Computed values

HSE06 on r2SCAN+rVV10 geometries run on non-polar orthorhombic (Pbcn) HfO2 with Ti on 6.25% of the cation sites, clamped to the polar phase's (001) plane at -3% biaxial strain, in its own lowest orientation, one quasi-random Hf30Ti2O64 cell (remark: not checked against measurements) finished: highest filled level relative to the polar Pca21 film's (aligned at the anions) = -0.48 eV, lowest empty level relative to the polar Pca21 film's (aligned at the anions) = 0.17 eV
HSE06 run on α-quartz silica, Cu-for-Si substitution, charge -2, spin 1/2, about C2 symmetry, nucleus: Si with 4 O at 1.59 to 1.62 Å, 5.94 Å from the atom with the most spin, mean of 2 alike (remark: the isotropic part lacks core polarization) finished: principal ²⁹Si hyperfine value (smallest in size) = -0.45 MHz, principal ²⁹Si hyperfine value (middle in size) = -0.47 MHz, principal ²⁹Si hyperfine value (largest in size) = -0.79 MHz